DFT results

[GGA-PBE] orthorhombic Ag2Cd(001) [Immm, no. 71], t_film = 9.0 Å: work function Φ = 4.19 eV